Simulation summary

Zn3Sb2O6 (space group P2_1/c)
functional: DD-RSH-CAM
computed energy band gap: 5.19 eV

Mn2Pd3Cu (space group P4/mmm)
functional: PBEsol+DMFT
remark: not the ground state
computed energy band gap: 0.00 eV